F/Mo(100) at a coverage of 2.5 atoms/nm², recoil ejection of MoF from the surface, whole MoF group kicked away from the surface along its normal, ligands shared with neighbours included, 9 Mo-Mo and 1 F-Mo surface bonds, Mo 1.67 Å below the topmost atom, 0.79 nm² slab cell at 0 K, single trajectory, 7.908 eV recoil by r2SCAN molecular dynamics → E_kin,⊥(MoF) at t = 15.34 fs 6.54 eV, E_kin,⊥(MoF) at t = 31.86 fs 4.86 eV, E_kin,⊥(MoF) at t = 50.37 fs 3.62 eV, E_kin,⊥(MoF) at t = 73.57 fs 2.57 eV, E_kin,⊥(MoF) at t = 96.45 fs 1.91 eV, E_kin,⊥(MoF) at t = 128.17 fs 1.26 eV